Calculations on the Ge$_{Ga}$-Mn$_{Ga}$ associate in wurtzite gallium mononitride in P6$_{3}$mc (charge +1, spin 2, about C1 symmetry, nucleus: Ga with 4 N at 1.94 to 1.95 Å, 3.16 Å from the atom with the most spin) with PBEsol on HSE06 geometries (remark: the isotropic part lacks core polarization) yield an isotropic hyperfine parameter a(⁶⁹Ga) of 20.1 MHz and a Ga-69 dipolar hyperfine constant A$_{dip}$ (A∥ = A$_{iso}$ + 2A_dip) of 1.21 MHz. Calculations on the Li$_{Ga}$-H$_{i}$ associate in beta-gallium sesquioxide (charge +1, spin 1, on the Ga site with 4 O at a mean 1.84 Å, about Cs symmetry, nucleus: Ga with 4 O at 1.83 to 1.86 Å, 3.26 Å from the atom with the most spin, mean of 2 alike) with r²SCAN on HSE06 geometries (remark: the isotropic part lacks core polarization; in a test radical the isotropic part was over 25% off the all-electron value) yield an isotropic hyperfine parameter a(⁶⁹Ga) of -12.8 MHz and a Ga-69 dipolar hyperfine constant A$_{dip}$ (A∥ = A$_{iso}$ + 2A_dip) of 0.35 MHz.